Calculated properties

LiRhO2 (Fd-3m); DFT-r2SCAN; theoretical density 6.18 g cm⁻³; E_hull (compound itself excluded from the hull) 8 meV/atom; cohesive energy (E_coh) 4.59 eV per atom